Simulation summary

tetragonal TaTiNb₂Zn₁₂ [No. 139] / r2SCAN+rVV10 / density of states N(E) averaged over approximately EF ± 0.4 eV 0.411 states/eV per atom / mixing energy relative to TaNbZn₆ and TiNbZn₆ in the P4/mmm structure -3.516 meV per atom
Ni3Ag5Au4In4 [P-43m] / TPSS / density of states N(E) averaged over approximately EF ± 0.4 eV 0.409 states/eV per atom
rhombohedral AuSnSb [No. 146], point defect Pt_{Au} (site 1 of 3), 1/12 substitution / r2SCAN-L / density of states N(E) averaged over approximately EF ± 0.4 eV 0.487 states/eV per atom
hexagonal Ti₆PtSn₂ [No. 189], point defect Tiᵢ⁰, supercell size: 27 atoms / DFT-HSE06 / density of states N(E) averaged over approximately EF ± 0.4 eV 0.680 states/eV per atom